tetragonal BaAgPS<sub>4</sub> [I-4] was studied in r²SCAN, where its formation energy per atom equals -1.02 eV per atom.
orthorhombic LiAlSiS<sub>4</sub> [P222] was studied in r2SCANh, where its formation energy per atom equals -1.16 eV per atom.
cubic Rh<sub>3</sub>Pb<sub>3</sub>Sn<sub>4</sub> [Im-3m] was studied in r²SCAN, where its formation energy per atom equals -0.27 eV per atom.
LiSbP2Se6 [P21] was studied in r²SCAN, where its formation energy per atom equals -0.36 eV per atom.
rhombohedral RbSrI<sub>3</sub> [R-3c] was studied in r2SCAN+rVV10, where its formation energy per atom equals -1.82 eV per atom.
Measurements on MgGeO3 (phase not stated) find a formation enthalpy of -1208.3 kJ/mol (298 K). Within HSE, MgGeO<sub>3</sub> ilmenite is found to have a formation energy per atom of -2.20 eV per atom.
Within r2SCAN+rVV10, tetragonal Ti<sub>2</sub>CSb<sub>2</sub> [I4/mmm] is found to have a formation energy per atom of -0.14 eV per atom.
RbPtTl4Se2 [P4/mmm] was studied in r2SCAN+rVV10, where its formation energy per atom equals -0.43 eV per atom.
orthorhombic CsNaPdP<sub>2</sub> [Cmcm] was studied in r2SCAN+rVV10, where its formation energy per atom equals -0.62 eV per atom.
Within r2SCANh, ZnAs [Pbca] is found to have a formation energy per atom of -0.22 eV per atom.
orthorhombic K<sub>2</sub>HgTe<sub>2</sub> [Ibam] was studied in r2SCAN+rVV10, where its formation energy per atom equals -0.88 eV per atom.
monoclinic HgZn<sub>3</sub>O<sub>4</sub> [C2/c] was studied in r2SCAN+rVV10, where its formation energy per atom equals -1.32 eV per atom.